First-principles data

Q: What does HISS give for As at the N position (AsN) in AcZn2PN4 (space group I-42m) (1/16 substitution)?
A: The calculated widest gap near the Fermi level is 3.275 eV and the calculated gap between filled and empty levels is 3.275 eV.

Q: What does HSE give for Te at the Se position (TeSe) (next to 3 Cd and 1 Hg) in Cd2Hg2SSe3 (space group R3m) (1/12 substitution)?
A: The calculated widest gap near the Fermi level is 0.465 eV and the calculated gap between filled and empty levels is 0.465 eV.